DFT results

## Sc2TeSe in P1
DFT-PBEsol results
volume: 22.1 Å³/atom

## CrRuIrGa in R3m, -2% uniaxial strain along [1-100]
HSEsol results
remark: doubtful
calculated band gap: 0.23 eV

## BeZn2SeTe2 in Imm2
DFT (r2SCAN) results
formation energy: -0.61 eV/atom

## ZrSi3O8 in Cmmm
rigid-ion Morse (force field) results
volume: 9.4 Å³/atom

## SrAs2Se3S in P1, P1 order with 59% unlike pairs
DFT (r2SCAN) results
volume: 29.2 Å³/atom

## CdN3 in P21/c, at 8 GPa
SG4 results
calculated band gap: 0.55 eV

## Mg2Ti2Ir2InAl in P-4m2, +1% biaxial strain in the (001) plane, other dimensions held
HSEsol results
calculated smallest direct gap: 1.511 eV
median energy of the optical transitions: 3.164 eV

## GdNiO2 in P4/mmm
hybrid DFT (HSE06) results
transverse speed of sound in a polycrystal: 2.877 km/s
elastic Debye temperature: 418.6 K

## LaCoSi in P4/nmm
WC results
net magnetic moment: 0.10 μB/atom

## C20H20AsF6O4S12 in P-1, at 3 GPa
r2SCAN+D3(BJ) results
lowest optical phonon at the zone centre (negative if imaginary): 44.62 cm⁻¹

## Rb2LiAlH6 in Fm-3m
LAK results
mean electron effective mass: 0.48 m_e

## Cs4CdIn2Cl12 in R-3m
PET-OMAD-S (machine-learned potential) results
bulk modulus: 17 GPa